First-principles data

According to r2SCAN with half a core hole, an O atom (neighbours Ga at 1.83 Å (which has 4 O), Ga at 1.88 Å (4 O), Zn at 1.97 Å (5 O)) in a-GaZnO (Ga:Zn = 1:1) (quenched structure 7, no defects, broadening of 1 eV, energy axis shifted so the ZnO peak matches experiment) (remark: not checked against measurements; a learned potential made the glass) has a maximum cross-section σ_max of the 1st of 4 O K-edge absorption peaks of 1.38 Mb, a peak absorption cross section at the oxygen K edge (2nd peak out of 4) of 1.16 Mb, a peak absorption cross section σ_peak at the oxygen K edge (3rd peak out of 4) of 0.45 Mb and an O K-edge XAS peak cross-section (peak 4 of 4) of 0.54 Mb.
At the r2SCAN with half a core hole level, an O atom (neighbours Ga at 1.96 Å (which has 4 O), Zn at 2.01 Å (4 O), Zn at 2.09 Å (4 O), In at 2.14 Å (5 O)) in non-crystalline In–Ga–Zn oxide with [In]:[Ga]:[Zn] = 2:2:1 (quenched structure 5, no defects, broadening of 1 eV, energy axis shifted so the ZnO peak matches experiment) (remark: not checked against measurements; a learned potential made the glass) shows a maximum cross-section σ_max of the 1st of 3 O K-edge absorption peaks of 1.65 Mb, a peak absorption cross section at the oxygen K edge (2nd peak out of 3) of 1.10 Mb and a peak absorption cross section σ_peak at the oxygen K edge (3rd peak out of 3) of 0.42 Mb.
According to r2SCAN with half a core hole, an O atom (neighbours Ga at 1.91 Å (which has 4 O), Zn at 2.03 Å (4 O), Ga at 2.13 Å (5 O), Ga at 2.21 Å (5 O); 3.1 Å from the defect) at an O vacancy (charge +2; the missing O was bonded to 2 Ga and 1 Zn; nearest metals Zn at 2.2 Å, Ga at 2.4 Å, Ga at 2.9 Å, Zn at 3.3 Å and Ga at 3.3 Å) in amorphous Ga-Zn oxide (Ga:Zn = 5:1) (1 eV broadening, energy scale calibrated to ZnO's measured peak) (remark: not checked against measurements; a learned potential made the glass; includes a lasting rearrangement of the glass) has a maximum cross-section σ_max of the 1st of 3 O K-edge absorption peaks of 1.45 Mb, a peak absorption cross section at the oxygen K edge (2nd peak out of 3) of 0.87 Mb and a peak absorption cross section σ_peak at the oxygen K edge (3rd peak out of 3) of 0.87 Mb.
According to r2SCAN with a full core hole, an O atom (neighbours In at 2.10 Å (which has 5 O), In at 2.13 Å (6 O), In at 2.17 Å (6 O), In at 2.55 Å (6 O)) in non-crystalline In–Ga–Zn oxide with [In]:[Ga]:[Zn] = 5:1:3 (quenched structure 5, no defects, broadening of 1 eV, energy axis shifted so the ZnO peak matches experiment) (remark: not checked against measurements; a learned potential made the glass) has a maximum cross-section σ_max of the 1st of 3 O K-edge absorption peaks of 1.04 Mb, a peak absorption cross section at the oxygen K edge (2nd peak out of 3) of 0.88 Mb and a peak absorption cross section σ_peak at the oxygen K edge (3rd peak out of 3) of 0.39 Mb.
At the r2SCAN with a full core hole level, an O atom (neighbours Ga at 1.86 Å (which has 4 O), Ga at 1.92 Å (5 O), Ga at 1.98 Å (6 O)) in amorphous Ga₂O₃ (quenched structure 8, no defects, broadening of 1 eV, energy axis shifted so the ZnO peak matches experiment) (remark: not checked against measurements; a learned potential made the glass) shows a maximum cross-section σ_max of the 1st of 2 O K-edge absorption peaks of 1.26 Mb and a peak absorption cross section at the oxygen K edge (2nd peak out of 2) of 0.91 Mb.
At the r2SCAN with a full core hole level, an O atom (neighbours Ga at 1.82 Å (which has 5 O), Ga at 1.89 Å (5 O), Ga at 2.04 Å (5 O)) in a-InGaO (In:Ga = 1:2) (quenched structure 3, no defects, broadening of 1 eV, energy axis shifted so the ZnO peak matches experiment) (remark: not checked against measurements; a learned potential made the glass) shows a maximum cross-section σ_max of the 1st of 2 O K-edge absorption peaks of 1.47 Mb and a peak absorption cross section at the oxygen K edge (2nd peak out of 2) of 0.68 Mb.
At the LAK with a full core hole on r2SCAN geometries level, an O atom (neighbours Zn at 1.99 Å (which has 4 O), Zn at 2.09 Å (4 O), In at 2.16 Å (5 O), In at 2.26 Å (5 O)) in a-InGaZnO₄ (low density, 5.24 g/cc) (quenched structure 1, no defects, broadening of 1 eV, energy axis shifted so the ZnO peak matches experiment) (remark: not checked against measurements; a learned potential made the glass) shows a maximum cross-section σ_max of the 1st of 4 O K-edge absorption peaks of 1.15 Mb, a peak absorption cross section at the oxygen K edge (2nd peak out of 4) of 0.50 Mb, a peak absorption cross section σ_peak at the oxygen K edge (3rd peak out of 4) of 0.48 Mb and an O K-edge XAS peak cross-section (peak 4 of 4) of 0.42 Mb.
According to r2SCAN with half a core hole, an O atom (neighbours Ga at 1.84 Å (which has 4 O), Ga at 1.85 Å (4 O), In at 2.20 Å (6 O)) in a-InGaO (In:Ga = 1:1) (quenched structure 6, no defects, broadening of 1 eV, energy axis shifted so the ZnO peak matches experiment) (remark: not checked against measurements; a learned potential made the glass) has a maximum cross-section σ_max of the 1st of 2 O K-edge absorption peaks of 0.87 Mb and a peak absorption cross section at the oxygen K edge (2nd peak out of 2) of 1.25 Mb.
At the LAK with a full core hole on r2SCAN geometries level, an O atom (neighbours Ga at 1.90 Å (which has 5 O), In at 2.13 Å (5 O), In at 2.23 Å (6 O), In at 2.52 Å (7 O)) in amorphous In-Ga oxide (In:Ga = 2:1) (defect-free, quenched sample 7, 1 eV broadening, energy scale calibrated to ZnO's measured peak) (remark: not checked against measurements; a learned potential made the glass) shows a maximum cross-section σ_max of the 1st of 3 O K-edge absorption peaks of 1.01 Mb, a peak absorption cross section at the oxygen K edge (2nd peak out of 3) of 0.69 Mb and a peak absorption cross section σ_peak at the oxygen K edge (3rd peak out of 3) of 0.63 Mb.
According to LAK with a full core hole on r2SCAN geometries, an O atom (neighbours Ga at 1.84 Å (which has 5 O), Ga at 1.92 Å (5 O), In at 2.07 Å (5 O)) in amorphous In-Ga oxide (In:Ga = 1:5) (defect-free, quenched sample 1, 1 eV broadening, energy scale calibrated to ZnO's measured peak) (remark: not checked against measurements; a learned potential made the glass) has a maximum cross-section σ_max of the 1st of 3 O K-edge absorption peaks of 1.18 Mb, a peak absorption cross section at the oxygen K edge (2nd peak out of 3) of 0.80 Mb and a peak absorption cross section σ_peak at the oxygen K edge (3rd peak out of 3) of 0.63 Mb.
According to r2SCAN with a full core hole, an O atom (neighbours In at 2.11 Å (which has 5 O), In at 2.17 Å (5 O), In at 2.20 Å (5 O)) in non-crystalline In–Ga–Zn oxide with [In]:[Ga]:[Zn] = 5:1:6 (quenched structure 6, no defects, broadening of 1 eV, energy axis shifted so the ZnO peak matches experiment) (remark: not checked against measurements; a learned potential made the glass) has a maximum cross-section σ_max of the 1st of 3 O K-edge absorption peaks of 1.04 Mb, a peak absorption cross section at the oxygen K edge (2nd peak out of 3) of 0.78 Mb and a peak absorption cross section σ_peak at the oxygen K edge (3rd peak out of 3) of 0.44 Mb.
At the r2SCAN with a full core hole level, an O atom (neighbours Ga at 1.85 Å (which has 4 O), In at 2.15 Å (5 O), In at 2.28 Å (6 O)) in non-crystalline In–Ga–Zn oxide with [In]:[Ga]:[Zn] = 3:2:1 (quenched structure 6, no defects, broadening of 1 eV, energy axis shifted so the ZnO peak matches experiment) (remark: not checked against measurements; a learned potential made the glass) shows a maximum cross-section σ_max of the 1st of 2 O K-edge absorption peaks of 1.17 Mb and a peak absorption cross section at the oxygen K edge (2nd peak out of 2) of 0.89 Mb.
According to LAK with a full core hole on r2SCAN geometries, an O atom (neighbours Zn at 1.97 Å (which has 4 O), Zn at 1.99 Å (4 O), In at 2.14 Å (6 O), In at 2.21 Å (5 O)) in non-crystalline In–Ga–Zn oxide with [In]:[Ga]:[Zn] = 3:1:2 (quenched structure 5, no defects, broadening of 1 eV, energy axis shifted so the ZnO peak matches experiment) (remark: not checked against measurements; a learned potential made the glass) has a maximum cross-section σ_max of the 1st of 2 O K-edge absorption peaks of 1.21 Mb and a peak absorption cross section at the oxygen K edge (2nd peak out of 2) of 0.84 Mb.
At the LAK with a full core hole on r2SCAN geometries level, an O atom (neighbours Ga at 1.85 Å (which has 4 O), In at 2.01 Å (5 O), In at 2.09 Å (5 O)) in non-crystalline In–Ga–Zn oxide with [In]:[Ga]:[Zn] = 1:2:1 (quenched structure 5, no defects, broadening of 1 eV, energy axis shifted so the ZnO peak matches experiment) (remark: not checked against measurements; a learned potential made the glass) shows a maximum cross-section σ_max of the 1st of 3 O K-edge absorption peaks of 0.91 Mb, a peak absorption cross section at the oxygen K edge (2nd peak out of 3) of 0.84 Mb and a peak absorption cross section σ_peak at the oxygen K edge (3rd peak out of 3) of 0.42 Mb.
At the r2SCAN with half a core hole level, an O atom (neighbours Ga at 1.83 Å (which has 4 O), Ga at 1.89 Å (4 O), Ga at 1.91 Å (5 O)) in a-GaZnO (Ga:Zn = 2:1) (quenched structure 7, no defects, broadening of 1 eV, energy axis shifted so the ZnO peak matches experiment) (remark: not checked against measurements; a learned potential made the glass) shows a maximum cross-section σ_max of the 1st of 2 O K-edge absorption peaks of 1.30 Mb and a peak absorption cross section at the oxygen K edge (2nd peak out of 2) of 1.00 Mb.
According to r2SCAN with a full core hole, an O atom (neighbours Ga at 1.87 Å (which has 4 O), Zn at 2.01 Å (4 O), Zn at 2.06 Å (4 O), Zn at 2.12 Å (5 O)) in a-GaZnO (Ga:Zn = 1:2) (quenched structure 4, no defects, broadening of 1 eV, energy axis shifted so the ZnO peak matches experiment) (remark: not checked against measurements; a learned potential made the glass) has a maximum cross-section σ_max of the 1st of 3 O K-edge absorption peaks of 1.30 Mb, a peak absorption cross section at the oxygen K edge (2nd peak out of 3) of 0.57 Mb and a peak absorption cross section σ_peak at the oxygen K edge (3rd peak out of 3) of 0.56 Mb.
According to r2SCAN with a full core hole, an O atom (neighbours Zn at 2.00 Å (which has 4 O), Zn at 2.01 Å (4 O), Zn at 2.06 Å (4 O), In at 2.06 Å (4 O); 2.26 Å from the defect) at an O vacancy (charge +2; the missing O was bonded to 2 In and 2 Zn; nearest metals Zn at 2.2 Å, In at 2.5 Å, In at 2.6 Å, Zn at 2.7 Å and Zn at 3.1 Å) in amorphous In-Zn oxide (In:Zn = 1:2) (1 eV broadening, energy scale calibrated to ZnO's measured peak) (remark: not checked against measurements; a learned potential made the glass) has a maximum cross-section σ_max of the 1st of 2 O K-edge absorption peaks of 1.23 Mb and a peak absorption cross section at the oxygen K edge (2nd peak out of 2) of 0.51 Mb.
At the r2SCAN with half a core hole level, an O atom (neighbours In at 2.10 Å (which has 5 O), In at 2.14 Å (5 O), In at 2.18 Å (5 O); 2.86 Å from the defect) at an O vacancy (charge +2; the missing O was bonded to 4 In; nearest metals In at 2.2 Å, In at 2.4 Å, In at 2.7 Å, In at 2.7 Å and In at 3.3 Å) in amorphous In-Ga oxide (In:Ga = 3:1) (1 eV broadening, energy scale calibrated to ZnO's measured peak) (remark: not checked against measurements; a learned potential made the glass; includes a lasting rearrangement of the glass) shows a maximum cross-section σ_max of the 1st of 2 O K-edge absorption peaks of 0.95 Mb and a peak absorption cross section at the oxygen K edge (2nd peak out of 2) of 0.97 Mb.
According to r2SCAN with a full core hole, an O atom (neighbours Ga at 1.89 Å (which has 4 O), Zn at 1.92 Å (4 O), In at 2.08 Å (5 O)) in non-crystalline In–Ga–Zn oxide with [In]:[Ga]:[Zn] = 1:1:2 (quenched structure 5, no defects, broadening of 1 eV, energy axis shifted so the ZnO peak matches experiment) (remark: not checked against measurements; a learned potential made the glass) has a maximum cross-section σ_max of the 1st of 2 O K-edge absorption peaks of 0.94 Mb and a peak absorption cross section at the oxygen K edge (2nd peak out of 2) of 1.16 Mb.
At the LAK with a full core hole on r2SCAN geometries level, an O atom (neighbours Zn at 1.88 Å (which has 4 O), Zn at 1.90 Å (4 O), Ga at 1.98 Å (5 O)) in amorphous Ga-Zn oxide (Ga:Zn = 1:5) (defect-free, quenched sample 6, 1 eV broadening, energy scale calibrated to ZnO's measured peak) (remark: not checked against measurements; a learned potential made the glass) shows a maximum cross-section σ_max of the 1st of 3 O K-edge absorption peaks of 0.77 Mb, a peak absorption cross section at the oxygen K edge (2nd peak out of 3) of 0.94 Mb and a peak absorption cross section σ_peak at the oxygen K edge (3rd peak out of 3) of 0.37 Mb.
According to r2SCAN with half a core hole, an O atom (of a hydroxyl; neighbours Zn at 1.96 Å (which has 4 O), In at 2.30 Å (6 O), In at 2.30 Å (5 O); H at 0.975 Å; 0.98 Å from the defect) at interstitial H (charge +1; as a hydroxyl; nearest metals In at 2.6 Å, Zn at 2.6 Å, In at 2.7 Å, In at 2.7 Å and In at 3.0 Å) in a-InZnO (In:Zn = 2:1) (convolved with a 1 eV broadening function, energies calibrated on the observed peak of ZnO) (remark: not checked against measurements; a learned potential made the glass; includes a lasting rearrangement of the glass) has a maximum cross-section σ_max of the 1st of 4 O K-edge absorption peaks of 1.19 Mb, a peak absorption cross section at the oxygen K edge (2nd peak out of 4) of 0.89 Mb, a peak absorption cross section σ_peak at the oxygen K edge (3rd peak out of 4) of 0.83 Mb and an O K-edge XAS peak cross-section (peak 4 of 4) of 0.56 Mb.
At the r2SCAN with half a core hole level, an O atom (neighbours Ga at 1.82 Å (which has 4 O), In at 2.08 Å (5 O), In at 2.11 Å (4 O); 2.57 Å from the defect) at an O vacancy (charge 0; the missing O was bonded to 2 In and 1 Ga; nearest metals In at 1.3 Å, In at 1.9 Å, Ga at 2.6 Å, Zn at 3.1 Å and In at 3.9 Å) in non-crystalline In–Ga–Zn oxide with [In]:[Ga]:[Zn] = 4:1:1 (convolved with a 1 eV broadening function, energies calibrated on the observed peak of ZnO) (remark: not checked against measurements; a learned potential made the glass) shows a maximum cross-section σ_max of the 1st of 3 O K-edge absorption peaks of 0.68 Mb, a peak absorption cross section at the oxygen K edge (2nd peak out of 3) of 0.99 Mb and a peak absorption cross section σ_peak at the oxygen K edge (3rd peak out of 3) of 1.13 Mb.
According to LAK with a full core hole on r2SCAN geometries, an O atom (of a hydroxyl; neighbours In at 2.10 Å (which has 5 O), In at 2.17 Å (5 O), In at 2.27 Å (6 O); H at 0.997 Å; 1.0 Å from the defect) at interstitial H (charge +1; as a hydroxyl; nearest metals In at 2.4 Å, In at 2.5 Å, Ga at 2.6 Å, In at 2.8 Å and In at 3.0 Å) in non-crystalline In–Ga–Zn oxide with [In]:[Ga]:[Zn] = 2:1:1 (convolved with a 1 eV broadening function, energies calibrated on the observed peak of ZnO) (remark: not checked against measurements; a learned potential made the glass) has a maximum cross-section σ_max of the 1st of 2 O K-edge absorption peaks of 1.17 Mb and a peak absorption cross section at the oxygen K edge (2nd peak out of 2) of 1.08 Mb.
According to r2SCAN with half a core hole, an O atom (neighbours Zn at 1.89 Å (which has 4 O), Zn at 1.94 Å (4 O), Zn at 1.95 Å (4 O)) in non-crystalline In–Ga–Zn oxide with [In]:[Ga]:[Zn] = 1:1:4 (quenched structure 6, no defects, broadening of 1 eV, energy axis shifted so the ZnO peak matches experiment) (remark: not checked against measurements; a learned potential made the glass) has a maximum cross-section σ_max of the 1st of 4 O K-edge absorption peaks of 1.04 Mb, a peak absorption cross section at the oxygen K edge (2nd peak out of 4) of 0.99 Mb, a peak absorption cross section σ_peak at the oxygen K edge (3rd peak out of 4) of 0.60 Mb and an O K-edge XAS peak cross-section (peak 4 of 4) of 0.53 Mb.